DFT results

rutile SnO2 (P42/mnm), In on Sn's site next to interstitial H, charge +1, spin 1/2, about C1 symmetry, nucleus: Sn with 6 O at 2.04 to 2.09 Å, 4.91 Å from the atom with the most spin by DFT-HSE06 (remark: the isotropic part lacks core polarization) -> principal ¹¹⁹Sn hyperfine value (smallest in size) 12.1 MHz, principal ¹¹⁹Sn hyperfine value (middle in size) 14.1 MHz, principal ¹¹⁹Sn hyperfine value (largest in size) 14.2 MHz